DFT results

Task: estimate the r2SCAN result for Ga2Hf4CN in P-3m1.
Answer: unscreened plasma energy of free electrons 3.97 eV, least unscreened plasma energy over polarisations 3.33 eV, lowest plasmon 16.31 eV, sunlight absorbed by an opaque piece 46 %, daylight through a 10 nm film 23 % and width of hyperbolic range 0.00 eV

Task: estimate the HSE06 result for C11H8IN3O2 in P-1.
Answer: calculated band gap 3.46 eV

Q: What does r2SCAN+rVV10 give for La4SeBr5 in C2/m?
A: The interband ε2 (0.5 eV) is 22, the interband ε2 (0.75 eV) is 20, the interband ε2 (1 eV) is 20, the interband ε2 (1.25 eV) is 13, the interband ε2 (1.5 eV) is 9.6 and the interband ε2 (2 eV) is 4.7.

Task: estimate the HSE06 result for U2Cm3O10 in Cm.
Answer: calculated least direct gap 2.32 eV

Q: What does r2SCAN give for SrS3O9 in P21?
A: The electron density of states mass is 17 m_e, the effective density of conduction states at 300 K is 1.8e+21 per cm³, the distance to the next conduction band is 0.00 eV, the hole mass is 12 m_e, the hole density of states mass is 8.3 m_e and the effective density of valence states at 300 K is 6e+20 per cm³.

Task: estimate the r2SCAN result for Au2Cs3O4 in C2.
Answer: formation energy -0.99 eV/atom

Task: estimate the r2SCAN result for KIrP2O8 in C2/m.
Answer: electron density of states mass 7.8 m_e, effective density of conduction states at 300 K 5.5e+20 per cm³, distance to the next conduction band of its spin 0.19 eV, hole mass 8.8 m_e, hole density of states mass 15 m_e and effective density of valence states at 300 K 1.5e+21 per cm³

Task: estimate the r2SCAN shifted to the HSE06 gap result for ReK2F8 in Pnma.
Answer: onset of direct absorption at 1 per μm 5.66 eV, calculated onset above band gap 2.41 eV, onset of direct absorption at 10 per μm 7.08 eV, direct absorption at 589 nm 0.00 per μm and efficiency of an ideal solar cell 0.5 μm thick by direct absorption 0.0 %

Task: estimate the r2SCAN+U result for LiFeVP4O14 in P1.
Answer: magnetic moment 0.29 μB/atom

Q: What does r2SCAN give for Au4Pd7Mn in P-1?
A: The sizes of spin moments (with spin-orbit coupling, Mn) is 4.28 μB.

Q: What does r2SCAN give for AuRh2Zr3 in P4/mmm?
A: The interband ε2 (0.5 eV) is 112, the interband ε2 (0.75 eV) is 68, the interband ε2 (1 eV) is 39, the interband ε2 (1.25 eV) is 24, the interband ε2 (1.5 eV) is 15 and the interband ε2 (2 eV) is 9.0.

Task: estimate the r2SCAN result for Pd14AgSe in Amm2.
Answer: magnetisation 0.16 T and spin polarisation at Fermi level -47 %

Q: What does r2SCAN+rVV10 give for C20H24Cl4N2O4Pd in P-1?
A: The nearest neighbours (H–Cl) is 2.18 Å and the nearest neighbours (Pd–Cl) is 2.31 Å.

Task: estimate the r2SCAN result for FeTh2B10 in Pbam.
Answer: formation energy -0.61 eV/atom

Task: estimate the r2SCAN result for AgFe4Hf5 in P4/mmm.
Answer: mean Bader charge (Hf) 1.26 e, mean Bader charge (Fe) -1.32 e and mean Bader charge (Ag) -1.06 e

Q: What does r2SCAN+rVV10 give for MoV2O8 in Cm?
A: The calculated least direct gap slope with log volume is 2.73 eV and the hydrostatic bulk modulus is 62.7 GPa.